Simulation summary

[DFT-PBEsol] GdZn2SiGe (P4/mmm): heat of formation = -0.42 eV per atom
[SevenNet-l3i5 (machine-learned potential)] TaRh (Pmma): heat of formation = -0.47 eV per atom
[DFT-PBEsol] Tm3PbSi (Pm-3m): heat of formation = -0.30 eV per atom
[AM05] Pb3GeO (Pm-3m) (remark: doubtful: it includes the strain energy of another functional's geometry): heat of formation = -0.17 eV per atom